crystal	system	theory	result
NiCp adsorbed on Al-terminated NiAl(100)	-	rev-vdW-DF2	shortest bond from adsorbate Ni to surface Al 2.45 Å; shortest bond from adsorbate Ni to surface Ni 2.75 Å; Ni-C bond length within the adsorbate 2.12 Å; C-C bond length within the adsorbate 1.43 Å
Ni(tmeda)Cl2 adsorbed on Al-terminated Ni2Al3(10-11)	tmeda: tetramethylethylenediamine	rev-vdW-DF2	shortest bond from adsorbate Ni to surface Al 2.36 Å; shortest bond from adsorbate N to surface Al 2.28 Å; shortest bond from adsorbate Cl to surface Al 2.31 Å; Ni-N bond length within the adsorbate 2.18 Å; longest C-N bond length within the adsorbate 1.50 Å; C-C bond length within the adsorbate 1.52 Å